Relaxed structures from a DFT study of monolayer H-MoTe2 on a polar monolayer of CuBiP2S6; √3×√3 on 1×1 cells, rotated by 30°, the polar layer strained to fit

They can include metastable forms, forms that only their symmetry keeps from distorting, and reference structures, such as a clean host or a free molecule. Many lattices were held, and may come from another functional.

A free-standing sheet (1 Bi, 1 Cu, 2 P and 6 S atoms), relaxed in r2SCAN+rVV10:
10
Lattice="5.3043 -3.0624 0 5.3043 3.0624 0 0 0 18" pbc="T T F"
S 5.035 -1.151 7.255
S 1.79 -0.722 7.255
S 3.784 1.873 7.255
P 0 0 7.816
Bi 7.072 0 8.695
P 0 0 10.086
Cu 3.536 0 10.378
S 6.93 -2.018 10.749
S 8.891 0.886 10.749
S 5.396 1.132 10.749

A free-standing sheet (1 Bi, 1 Cu, 2 P and 6 S atoms), relaxed in rev-vdW-DF2:
10
Lattice="5.2843 -3.0509 0 5.2843 3.0509 0 0 0 18" pbc="T T F"
S 4.978 -1.128 7.233
S 1.818 -0.696 7.233
S 3.772 1.825 7.233
P 0 0 7.793
Bi 7.046 0 8.669
P 0 0 10.086
Cu 3.523 0 10.414
S 6.902 -1.971 10.769
S 8.824 0.861 10.769
S 5.411 1.11 10.769

A free-standing sheet (1 Bi, 1 Cu, 3 Mo, 2 P, 6 S and 6 Te atoms), loosely relaxed in rev-vdW-DF2:
19
Lattice="5.2843 -3.0509 0 5.2843 3.0509 0 0 0 25" pbc="T T F"
S 5.535 -1.23 6.983
S 8.866 -0.693 6.983
S 6.736 1.923 6.983
P 7.046 0 7.541
Bi 3.523 0 8.413
P 7.046 0 9.835
Cu 0 0 10.19
S 7.178 -1.94 10.523
S 5.299 0.856 10.523
S 8.66 1.085 10.523
Te 3.526 -2.034 14.385
Te 1.76 1.015 14.385
Te 5.283 1.02 14.385
Mo 0 0 16.205
Mo 3.523 0 16.202
Mo 7.046 0 16.201
Te 3.522 -2.034 18.018
Te 1.762 1.018 18.018
Te 5.285 1.016 18.018

A free-standing sheet (1 Bi, 1 Cu, 3 Mo, 2 P, 6 S and 6 Te atoms), loosely relaxed in rev-vdW-DF2:
19
Lattice="5.2843 -3.0509 0 5.2843 3.0509 0 0 0 25" pbc="T T F"
S 5.533 -1.228 7.261
S 8.865 -0.696 7.261
S 6.739 1.924 7.261
P 7.046 0 7.818
Bi 3.523 0 8.695
P 7.046 0 10.112
Cu 0 0 10.446
S 7.172 -1.942 10.798
S 5.301 0.861 10.798
S 8.664 1.081 10.798
Te 1.76 -1.015 14.107
Te 5.283 -1.019 14.107
Te 3.525 2.034 14.107
Mo 3.522 -2.034 15.924
Mo 1.762 1.017 15.924
Mo 5.284 1.016 15.924
Te 1.761 -1.017 17.739
Te 5.284 -1.017 17.739
Te 3.523 2.034 17.739

A free-standing sheet (1 Bi, 1 Cu, 3 Mo, 2 P, 6 S and 6 Te atoms), loosely relaxed in rev-vdW-DF2:
19
Lattice="5.2843 -3.0509 0 5.2843 3.0509 0 0 0 25" pbc="T T F"
S 5.537 -1.23 7.226
S 8.865 -0.691 7.226
S 6.735 1.922 7.226
P 7.046 0 7.783
Bi 3.523 0 8.647
P 7.046 0 10.08
Cu 0 0 10.541
S 7.192 -1.941 10.77
S 5.292 0.844 10.77
S 8.653 1.097 10.77
Te 0 0 14.134
Te 3.523 0 14.129
Te 7.046 0 14.136
Mo 1.765 -1.015 15.949
Mo 5.281 -1.014 15.949
Mo 3.522 2.03 15.949
Te 0 0 17.762
Te 3.523 0 17.768
Te 7.046 0 17.763

A free-standing sheet (1 Bi, 1 Cu, 3 Mo, 2 P, 6 S and 6 Te atoms), loosely relaxed in rev-vdW-DF2:
19
Lattice="5.2843 -3.0509 0 5.2843 3.0509 0 0 0 25" pbc="T T F"
S 5.536 -1.231 7.234
S 8.867 -0.692 7.234
S 6.735 1.923 7.234
P 7.046 0 7.791
Bi 3.523 0 8.661
P 7.046 0 10.087
Cu 0 0 10.425
S 7.174 -1.944 10.771
S 5.298 0.861 10.771
S 8.665 1.083 10.771
Te 1.756 -1.01 14.137
Te 5.281 -1.025 14.137
Te 3.531 2.036 14.137
Mo 7.046 0 15.948
Mo 0 0 15.961
Mo 3.523 0 15.952
Te 5.285 -1.014 17.77
Te 8.804 -1.018 17.77
Te 7.048 2.031 17.77

A free-standing sheet (1 Bi, 1 Cu, 3 Mo, 2 P, 6 S and 6 Te atoms), loosely relaxed in rev-vdW-DF2:
19
Lattice="5.2843 -3.0509 0 5.2843 3.0509 0 0 0 25" pbc="T T F"
S 5.535 -1.229 6.986
S 8.866 -0.694 6.986
S 6.737 1.923 6.986
P 7.046 0 7.543
Bi 3.523 0 8.418
P 7.046 0 9.837
Cu 0 0 10.196
S 7.178 -1.94 10.527
S 5.299 0.855 10.527
S 8.659 1.085 10.527
Te 3.524 -2.034 14.38
Te 1.76 1.016 14.38
Te 5.284 1.018 14.38
Mo 1.762 -1.017 16.198
Mo 5.284 -1.017 16.198
Mo 3.522 2.034 16.198
Te 3.523 -2.034 18.013
Te 1.761 1.017 18.013
Te 5.284 1.017 18.013

A free-standing sheet (1 Bi, 1 Cu, 3 Mo, 2 P, 6 S and 6 Te atoms), relaxed in r2SCAN+rVV10:
19
Lattice="5.3043 -3.0624 0 5.3043 3.0624 0 0 0 25" pbc="T T F"
S 5.556 -1.194 7.254
S 8.864 -0.716 7.254
S 6.797 1.91 7.254
P 7.072 0 7.815
Bi 3.536 0 8.677
P 7.072 0 10.086
Cu 0 0 10.537
S 7.186 -1.93 10.754
S 5.344 0.867 10.754
S 8.687 1.063 10.754
Te 0 0 14.136
Te 3.536 0 14.135
Te 7.072 0 14.146
Mo 3.538 -2.037 15.938
Mo 1.771 1.017 15.938
Mo 5.3 1.02 15.938
Te 0 0 17.735
Te 3.536 0 17.739
Te 7.072 0 17.732

A free-standing sheet (1 Bi, 1 Cu, 3 Mo, 2 P, 6 S and 6 Te atoms), loosely relaxed in rev-vdW-DF2:
19
Lattice="5.2843 -3.0509 0 5.2843 3.0509 0 0 0 25" pbc="T T F"
S 3.649 -1.942 7.217
S 1.778 0.862 7.217
S 5.142 1.08 7.217
Cu 7.046 0 7.576
P 3.523 0 7.897
Bi 0 0 9.316
P 3.523 0 10.194
S 8.501 -1.127 10.758
S 5.342 -0.697 10.758
S 7.294 1.824 10.758
Te 7.042 -2.034 14.15
Te 5.286 1.021 14.15
Te 8.81 1.014 14.15
Mo 0 0 15.97
Mo 3.523 0 15.963
Mo 7.046 0 15.966
Te 3.522 -2.033 17.782
Te 1.763 1.017 17.782
Te 5.284 1.016 17.782

A free-standing sheet (1 Bi, 1 Cu, 3 Mo, 2 P, 6 S and 6 Te atoms), loosely relaxed in rev-vdW-DF2:
19
Lattice="5.2843 -3.0509 0 5.2843 3.0509 0 0 0 25" pbc="T T F"
S 3.65 -1.942 6.982
S 1.777 0.861 6.982
S 5.142 1.081 6.982
Cu 7.046 0 7.342
P 3.523 0 7.665
Bi 0 0 9.084
P 3.523 0 9.961
S 8.497 -1.129 10.522
S 5.342 -0.693 10.522
S 7.297 1.822 10.522
Te 5.285 -1.018 14.388
Te 8.808 -1.016 14.388
Te 7.044 2.034 14.388
Mo 3.523 -2.034 16.205
Mo 1.762 1.017 16.205
Mo 5.284 1.017 16.205
Te 1.761 -1.017 18.02
Te 5.284 -1.017 18.02
Te 3.523 2.034 18.02

A free-standing sheet (1 Bi, 1 Cu, 3 Mo, 2 P, 6 S and 6 Te atoms), loosely relaxed in rev-vdW-DF2:
19
Lattice="5.2843 -3.0509 0 5.2843 3.0509 0 0 0 25" pbc="T T F"
S 3.65 -1.943 7.246
S 1.777 0.862 7.246
S 5.142 1.081 7.246
Cu 7.046 0 7.608
P 3.523 0 7.925
Bi 0 0 9.349
P 3.523 0 10.222
S 8.493 -1.126 10.784
S 5.347 -0.691 10.784
S 7.297 1.817 10.784
Te 0 0 14.103
Te 3.523 0 14.132
Te 7.046 0 14.123
Mo 5.286 -1.024 15.937
Mo 8.813 -1.012 15.937
Mo 7.038 2.036 15.937
Te 3.523 0 17.748
Te 0 0 17.757
Te 7.046 0 17.751

A free-standing sheet (1 Bi, 1 Cu, 3 Mo, 2 P, 6 S and 6 Te atoms), loosely relaxed in rev-vdW-DF2:
19
Lattice="5.2843 -3.0509 0 5.2843 3.0509 0 0 0 25" pbc="T T F"
S 3.65 -1.942 6.974
S 1.777 0.861 6.974
S 5.142 1.081 6.974
Cu 7.046 0 7.334
P 3.523 0 7.657
Bi 0 0 9.075
P 3.523 0 9.953
S 8.497 -1.129 10.513
S 5.342 -0.693 10.513
S 7.297 1.821 10.513
Te 5.286 -1.019 14.397
Te 8.808 -1.014 14.397
Te 7.043 2.034 14.397
Mo 0 0 16.217
Mo 3.523 0 16.212
Mo 7.046 0 16.215
Te 1.763 -1.017 18.03
Te 5.284 -1.016 18.03
Te 3.522 2.033 18.03

A free-standing sheet (1 Bi, 1 Cu, 3 Mo, 2 P, 6 S and 6 Te atoms), loosely relaxed in rev-vdW-DF2:
19
Lattice="5.2843 -3.0509 0 5.2843 3.0509 0 0 0 25" pbc="T T F"
S 3.65 -1.943 7.228
S 1.777 0.862 7.228
S 5.142 1.081 7.228
Cu 7.046 0 7.59
P 3.523 0 7.908
Bi 0 0 9.332
P 3.523 0 10.206
S 8.495 -1.127 10.77
S 5.345 -0.692 10.77
S 7.297 1.819 10.77
Te 0 0 14.123
Te 3.523 0 14.149
Te 7.046 0 14.143
Mo 7.039 -2.037 15.954
Mo 5.285 1.024 15.954
Mo 8.813 1.013 15.954
Te 0 0 17.775
Te 3.523 0 17.767
Te 7.046 0 17.768

A free-standing sheet (1 Bi, 1 Cu, 3 Mo, 2 P, 6 S and 6 Te atoms), relaxed in r2SCAN+rVV10:
19
Lattice="5.3043 -3.0624 0 5.3043 3.0624 0 0 0 25" pbc="T T F"
S 3.627 -1.931 7.254
S 1.818 0.887 7.254
S 5.163 1.044 7.254
Cu 7.072 0 7.632
P 3.536 0 7.916
Bi 0 0 9.307
P 3.536 0 10.19
S 8.571 -1.148 10.751
S 5.329 -0.724 10.751
S 7.318 1.872 10.751
Te 7.068 -2.042 14.149
Te 5.306 1.025 14.149
Te 8.843 1.017 14.149
Mo 1.769 -1.021 15.948
Mo 5.304 -1.02 15.948
Mo 3.536 2.041 15.948
Te 3.537 -2.042 17.746
Te 1.767 1.021 17.746
Te 5.305 1.022 17.746

A free-standing sheet (1 Bi, 1 Cu, 3 Mo, 2 P, 6 S and 6 Te atoms), relaxed in rev-vdW-DF2:
19
Lattice="5.2843 -3.0509 0 5.2843 3.0509 0 0 0 25" pbc="T T F"
S 5.537 -1.23 7.249
S 8.866 -0.692 7.249
S 6.735 1.922 7.249
P 7.046 0 7.808
Bi 3.523 0 8.67
P 7.046 0 10.104
Cu 0 0 10.6
S 7.194 -1.94 10.794
S 5.291 0.841 10.794
S 8.651 1.099 10.794
Te 0 0 14.101
Te 3.523 0 14.097
Te 7.046 0 14.108
Mo 3.524 -2.029 15.919
Mo 1.765 1.014 15.919
Mo 5.28 1.015 15.919
Te 0 0 17.733
Te 3.523 0 17.738
Te 7.046 0 17.732

A free-standing sheet (1 Bi, 1 Cu, 3 Mo, 2 P, 6 S and 6 Te atoms), relaxed in rev-vdW-DF2:
19
Lattice="5.2843 -3.0509 0 5.2843 3.0509 0 0 0 25" pbc="T T F"
S 3.647 -1.942 7.254
S 1.779 0.863 7.254
S 5.142 1.079 7.254
Cu 7.046 0 7.621
P 3.523 0 7.934
Bi 0 0 9.354
P 3.523 0 10.234
S 8.505 -1.125 10.8
S 5.342 -0.702 10.8
S 7.29 1.827 10.8
Te 7.041 -2.035 14.106
Te 5.286 1.022 14.106
Te 8.81 1.013 14.106
Mo 1.763 -1.017 15.923
Mo 5.284 -1.016 15.923
Mo 3.522 2.033 15.923
Te 3.523 -2.035 17.738
Te 1.761 1.017 17.738
Te 5.285 1.018 17.738

A free-standing sheet (1 Bi, 1 Cu, 2 P and 6 S atoms), relaxed in optB86b-vdW:
10
Lattice="5.2776 -3.047 0 5.2776 3.047 0 0 0 18" pbc="T T F"
S 4.972 -1.124 7.235
S 1.818 -0.696 7.235
S 3.765 1.821 7.235
P 0 0 7.794
Bi 7.037 0 8.674
P 0 0 10.085
Cu 3.518 0 10.388
S 6.896 -1.969 10.768
S 8.812 0.863 10.768
S 5.402 1.106 10.768

A free-standing sheet (1 Bi, 1 Cu, 3 Mo, 2 P, 6 S and 6 Te atoms), relaxed in optB86b-vdW:
19
Lattice="5.2776 -3.047 0 5.2776 3.047 0 0 0 25" pbc="T T F"
S 5.528 -1.23 7.247
S 8.856 -0.692 7.247
S 6.726 1.922 7.247
P 7.037 0 7.806
Bi 3.518 0 8.67
P 7.037 0 10.099
Cu 0 0 10.569
S 7.184 -1.939 10.79
S 5.284 0.842 10.79
S 8.643 1.097 10.79
Te 0 0 14.1
Te 3.518 0 14.099
Te 7.037 0 14.108
Mo 3.52 -2.027 15.92
Mo 1.762 1.012 15.92
Mo 5.273 1.015 15.92
Te 0 0 17.736
Te 3.518 0 17.74
Te 7.037 0 17.733

A free-standing sheet (1 Bi, 1 Cu, 3 Mo, 2 P, 6 S and 6 Te atoms), relaxed in optB86b-vdW:
19
Lattice="5.2776 -3.047 0 5.2776 3.047 0 0 0 25" pbc="T T F"
S 3.641 -1.941 7.251
S 1.776 0.865 7.251
S 5.138 1.076 7.251
Cu 7.037 0 7.643
P 3.518 0 7.933
Bi 0 0 9.346
P 3.518 0 10.231
S 8.495 -1.121 10.795
S 5.337 -0.702 10.795
S 7.279 1.823 10.795
Te 7.032 -2.032 14.106
Te 5.279 1.02 14.106
Te 8.799 1.012 14.106
Mo 1.76 -1.016 15.924
Mo 5.277 -1.015 15.924
Mo 3.518 2.031 15.924
Te 3.519 -2.032 17.74
Te 1.758 1.016 17.74
Te 5.278 1.016 17.74
